W substituting for Cu at the (112)[1-10] symmetric tilt grain boundary in θ-CuAl2 (substituting on the most compressed Cu site, one solute atom per 0.83 nm²) was studied in r2SCAN (remark: not checked against measurements), where its ΔE_seg from a substitutional site in bulk CuAl₂ (negative = attractive) equals -0.60 eV.